DFT results

- Mo2Ni6Rh (space group C2/m): r2SCAN meta-GGA colour CIELAB (L*) 87, colour CIELAB (a*) 0.00, colour CIELAB (b*) 0.00, colour CIELAB (C*) 0.00
- Li<sub>2</sub>HfS<sub>3</sub> (space group C2/m, monoclinic): r2SCAN meta-GGA nearest neighbours (Hf–S) 2.54 Å, nearest neighbours (Li–S) 2.57 Å